1. CuS (P4_2/mmc, No. 131), at 20 GPa: PBE+D3(BJ) (remark: doubtful) density of states within about 0.2 eV of the Fermi energy 0.360 states/eV per atom
2. AlBNP (P3m1, No. 156), on the lattice of GaBNP: r²SCAN density of states within about 0.2 eV of the Fermi energy 0.132 states/eV per atom